Simulation summary

## CeHg3(0001) (space group P63/mmc), 7.4 Å thick layer
DFT-PBEsol results
surface formation energy: 0.8 J/m^2

## Y4CoPd(010) (space group C2/c), 13.1 Å thick layer
DFT-PBEsol results
surface formation energy: 0.9 J/m^2

## U2W(100) (space group I4/mmm), 5.1 Å thick layer
DFT-HSE06 results
remark: doubtful: it includes the strain energy of another functional's geometry
surface formation energy: 2.4 J/m^2

## strontium molybdate(001) (space group P21/c), 7.0 Å thick layer
PET-OMAD-S (machine-learned potential) results
surface formation energy: 0.3 J/m^2

## MgZrN2(110) (space group I41/amd), 11.0 Å thick layer
DFT-r2SCAN results
surface formation energy: 2.8 J/m^2

## AuCu(110) (space group Pm-3m), 4.3 Å thick layer
DFT (LDA) results
remark: doubtful: it includes the strain energy of another functional's geometry
surface formation energy: 1.5 J/m^2

## Sc5In4Ga (space group P4/mmm), (110) surface, 9.0 Å film
DFT-HSE06 results
remark: doubtful: it includes the strain energy of another functional's geometry
surface formation energy: 1.0 J/m^2

## K2N2Cl(010) (space group C2/m), 8.4 Å thick layer
DFT-HSE06 results
remark: doubtful: it includes the strain energy of another functional's geometry
surface formation energy: 0.2 J/m^2

## Hf2TlC MAX phase(10-10), 5.7 Å thick layer
DFT-PBEsol results
surface formation energy: 2.3 J/m^2

## HfPd3 (space group R-3m), (0001) surface, 18.3 Å film
DFT (LDA) results
remark: doubtful: it includes the strain energy of another functional's geometry
surface formation energy: 1.9 J/m^2

## TaIr5(010) (space group Cmmm), 11.6 Å thick layer
vdW-DF2 results
surface formation energy: 2.0 J/m^2

## BaPd2Ga (space group P63/mmc), (10-10) surface, 7.6 Å film
mBEEF results
remark: doubtful: it includes the strain energy of another functional's geometry
surface formation energy: 1.0 J/m^2

## Sr2MgSn(110) (space group Fm-3m), 11.3 Å thick layer
DFT (LDA) results
remark: doubtful: it includes the strain energy of another functional's geometry
surface formation energy: 0.6 J/m^2

## VPd3 (space group Pm-3m), (111) surface, 4.4 Å film
PET-OMat-S (machine-learned potential) results
surface formation energy: 1.4 J/m^2

## Sc4RhPd3 (space group P4/mmm), (110) surface, 9.1 Å film
DFT-PBEsol results
surface formation energy: 1.4 J/m^2

## Ni5GeAs2(001) (space group Immm), 16.8 Å thick layer
DFT-PBEsol results
surface formation energy: 1.2 J/m^2